We ran r2SCAN ΔSCF on r2SCAN+rVV10 geometries on a surface Mo atom (bonded to 10 Mo, and to Cl and Ti of the adsorbate; level with the adsorbate-free surface's top heavy atom; one of 4 alike) beside reacted TiCl4 (split into Cl2Ti (on Mo) and 2 × Cl (on Mo)) on adsorbate-free Mo (110) facet (adsorbed at a surface density of 0.89 × 10¹⁴ per cm²) (remark: its lab check passed, but had no case like this; other products may be lower) and found that its Mo 3d5/2 core-level binding energy (CLBE, Fermi-level reference, aligned to one measured peak) is 227.65 eV, its XPS chemical shift of Mo 3d5/2 from the substrate component is -0.25 eV, its initial-state component of the Mo 3d5/2 binding energy shift with respect to the substrate line is -0.19 eV and its ΔBE_final(Mo 3d5/2) vs. substrate peak is -0.06 eV.
When a Mo atom (bonded to 6 F, and to 2 O of the surface) of intact adsorbed MoF6 on HfO2(-111) (monoclinic, hydroxylated, 2.3 terminal OH nm⁻² + 2.3 bridging OH nm⁻²) (adsorbed at a surface density of 0.76 × 10¹⁴ per cm²) is calculated with PBEsol ΔSCF on r2SCAN+rVV10 geometries (remark: its lab check passed, but had no case like this; partly dissociated, with a bond stretched by over 18%; its calibration, in a metal, may not carry over; less sure, as electrons probably drifted into a level that the hole pulls down; functionals disagree widely; less sure for a transition metal in a compound), the Mo 3d5/2 core-level binding energy (CLBE, from the surface's pre-adsorption vacuum level, aligned to one measured peak) is 239.00 eV.